1. clean Ru(0001) surface, reaction [C4H9S]* + HfCl4 → Cl* + [C4H9S]HfCl3 at a full inhibitor layer of butanethiol (bound by BuSH → C4H9S* + ½ H2; 5.7 per nm²), 1.57 nm² cell, gas at 10 Pa: transition-state theory on r2SCAN+rVV10 (remark: not checked against measurements; from a constrained structure, not a true saddle; the top may be a constrained point on the way into the layer; with estimated vibrations) log10 of the prefactor of the reaction from the adsorbed state in s⁻¹ (250 °C) 12.4
2. clean Cu(111) surface, reaction [C5H7O2]* + Ru(chd)(CO)3 → [C5H7O2]Ru(chd)(CO)2* + CO (Ru(chd)(CO)3 = tricarbonyl(1,3-cyclohexadiene)ruthenium) at a full inhibitor layer of acetylacetone (enol) (bound by Hacac → C5H7O2* + ½ H2; 2.7 per nm²), 1.48 nm² cell, gas at 10 Pa: transition-state theory on r2SCAN+rVV10 (remark: not checked against measurements; a structure isn't fully relaxed; from a constrained structure, not a true saddle; with estimated vibrations) log10 of the prefactor of the reaction from the adsorbed state in s⁻¹ (250 °C) 14.1, log10 of the rate constant of the reaction from the adsorbed state in s⁻¹ (250 °C) -6.4
3. amorphous HfO2 with 6.7 F per nm², reaction MoO2Cl2 → MoO2Cl* + Cl* at a full inhibitor layer of butanethiol (bound by BuSH + F* → C4H9S* + HF; 4.2 per nm²), less one molecule per cell,, 1.19 nm² cell, gas at 10 Pa: transition-state theory on r2SCAN+rVV10 (remark: not checked against measurements; an unconfirmed saddle; one patch of a glass that a learned potential made; the slab has a lower form; with estimated vibrations) log10 of the prefactor of the reaction from the adsorbed state in s⁻¹ (400 °C) 13.2